Q: What does rev-vdW-DF2 give for O adatom on Al/Ir-terminated IrAl(110) with 11.7 Al per nm² preadsorbed (slab area 1.02 × 10⁻¹⁴ cm² per cell)?
A: The shortest O–Al bond length between adsorbate and surface is 1.85 Å.

Q: What does r²SCAN+rVV10 give for acetylacetone (enol) adsorbed on bare amorphous Al2O3 (coverage 0.90 per nm², intact) (remark: one small patch, and a learned potential made the glass; at best metastable, as a reacted form is lower in r2SCAN+rVV10)?
A: The shortest bond from adsorbate O to surface Al is 1.75 Å and the shortest bond from adsorbate C to surface O is 1.43 Å.